Computed values

At the rigid-ion Morse (force field) level, ZnSnO3 in R32 shows a lowest zone-centre optic mode frequency (negative when imaginary) of 114.2 1/cm.
According to GFN1-xTB (tight binding), orthorhombic ZrWS2 in Pmm2 (remark: doubtful: it relaxed to a cell whose proportions differ from the given one's by over 8%) has an electronic DOS in a window of about ±0.2 eV centered on the Fermi energy of 0.829 states/eV per atom and a mean Fermi speed of 2.160 10⁵ m/s.
According to HSE06 hybrid DFT, trigonal Sn2GeTe3S2Se in P3m1 has a calculated energy band gap of 0.00 eV.
According to DFT (PBEsol), CrNbCSi in R3m (at 4.5 GPa) has a volume per atom of 11.9 Å^3/atom.
According to DFT-LDA, trigonal Al2NP in P3m1 has an elastic tensor component C44 of 54.36 GPa.
At the r2SCAN meta-GGA level, cubic LiRhSc2 in Fm-3m shows a calculated density of 4.734 g/cm³, a mean NN distance of 2.834 angstrom, a cell parameter a of 6.544 angstrom and a mean bond length between the Sc site and its 8 nearest neighbours of 2.834 angstrom.
According to DFT (PBE), cubic ordered AlAs0.25P0.75 in P-43m (on the lattice of Ga4AsP3) (remark: without LO-TO splitting) has a highest phonon wavenumber at q = 0 (without LO–TO splitting) of 413 1/cm.
According to DFT (PBE), monoclinic Y3AlO6 in Cm has a volume per atom of 14.9 Å^3/atom.
At the rev-vdW-DF2 level, orthorhombic Mo3ReS8 in Imm2 shows a ΔEf of -0.88 eV/atom.
According to DFT (PBEsol), orthorhombic Ni4ZnO5 in Immm (-1.5% biaxial strain in the (001) plane) has a cell parameter a of 2.889 angstrom, a unit-cell edge length b of 4.125 angstrom, a length of lattice vector c of 14.89 angstrom, a calculated density of 7.117 g/cm³, a mean NN distance of 2.052 angstrom and a shortest Ni–neighbor distance in the first coordination shell of 2.047 angstrom.
According to r²SCAN+D3(BJ), rhombohedral AuAlI4 in R-3m (at 2 GPa) has an electronic DOS in a window of about ±0.2 eV centered on the Fermi energy of 0.685 states/eV per atom.
According to DFT (PBE), hexagonal Hg2AsF in P-6m2 (-1.5% biaxial strain in the (0001) plane) has an ε⊥ (normal to the (0001) plane) of 0.678 %.